Computed values

rev-vdW-DF2 predicts that the H-transfer step from adsorbed CHNH2 to the W(110) surface, CHNH2* → CHNH* + H* (remark: this method missed its lab check) has an activation barrier from the adsorbed reactant of 0.74 eV.
transition-state theory on optB88-vdW//r2SCAN+rVV10 gives the reaction Hf(MeCp)2Me(OMe) → Hf(MeCp)2(OMe)* + Me* (Hf(MeCp)2Me(OMe) = methoxo(methyl)bis(methylcyclopentadienyl)hafnium) at a full inhibitor layer of 3-hexyne (bound by hexyne → C6H9* + ½ H2; 2.7 per nm²) on clean Cu(111) surface (1.48 nm² surface unit cell, gas-phase pressure of 10 Pa) (remark: not checked against measurements; a product has no bond to the surface, and might desorb; an unconfirmed saddle; the inhibitors move aside, over an unknown barrier; with estimated vibrations) a log10 of the net rate per site in s⁻¹, ignoring competing reactions (150 °C) of -24.4, a log10 of the net rate per site in s⁻¹, ignoring competing reactions (250 °C) of -22.3 and a log10 of the net rate per site in s⁻¹, ignoring competing reactions (350 °C) of -21.1.
rev-vdW-DF2 gives AlI2/NiAl(110) with mixed Al/Ni termination (remark: this method missed its lab check; some starts fell apart, so it may be short-lived) a formation energy (against Al(s), HI(g) and H2(g)) of -3.43 eV.
non-spin-polarized r2SCAN+rVV10//rev-vdW-DF2 in VASP gives decomposition of adsorbed CHOH to adsorbed CH and adsorbed OH on the Rh(211) surface (remark: the same calculation in rev-vdW-DF2 missed its lab check; these minima needn't be the lowest) a forward barrier from the local minimum just before the transition state of 0.270 eV and a reverse barrier from the local minimum just after the transition state of 1.667 eV.